Crystal, Symmetry, System, Method, Remark, Isotropic ¹⁷⁷Hf hyperfine coupling a [MHz], Axial ¹⁷⁷Hf hyperfine coupling b (A∥ = a + 2b) [MHz]
monoclinic HfO2, P21/c, "In on Hf's site, charge +1, spin 1, about C1 symmetry, nucleus: Hf with 7 O at 2.07 to 2.19 Å, 3.7 Å from the atom with the most spin", r2SCAN on HSE06 geometries, "a lower, rearranged state exists; the isotropic part lacks core polarization", -10.8, 0.35